First-principles data

Formula  Symmetry  System  Functional  Result
orthorhombic Bi$_2$Nb$_2$O$_9$Sr  -  substitutional Sn on the Bi site  DD-RSH-CAM  charge-state transition level (+/-) referenced to the VBM 2.96 eV; charge-state transition level (+/-) under the CBM 1.37 eV
RuSbTe  P21  (100) surface, ending in SbTe over 2 Ru, from the bulk band edges  HSE06  electron affinity χ 3.79 eV